{"formula": "SbP2O7", "sg": "P2_1/c, No. 14", "xc": "r2SCAN meta-GGA", "bulk elastic modulus [GPa]": 49}
{"formula": "K2BaSnTe4", "sg": "I-42m, No. 121", "xc": "r2SCAN meta-GGA", "bulk elastic modulus [GPa]": 18}
{"formula": "Sc7Si2Te2", "sg": "Imm2, No. 44", "xc": "r2SCAN meta-GGA", "bulk elastic modulus [GPa]": 77}
{"formula": "CaNiIn4", "sg": "Cmcm", "xc": "r²SCAN+rVV10", "bulk elastic modulus [GPa]": 65}